[HSE06] monoclinic Cr1 Na2 Se4 Ti1 (P2/m): net magnetic moment = 0.5 μB/atom
[PET-MAD-S 1.6+D3(BJ) (machine-learned potential)] K2InH5 (P4/mmm): lowest optical phonon at the zone centre (negative if imaginary) = 77.83 cm⁻¹
[r2SCAN] Pb4GeSn3 (Amm2), -1.6% biaxial strain in the (010) plane: longest distance from Pb to its first shell of neighbours = 2.980 Å, strain normal to the (010) plane = 1.209 %
[PBEsol] orthorhombic Al1 As1 Ga1 Sb1 (Pmc21), (100)-plane biaxial strain: +0.5%: volume = 26 Å³/atom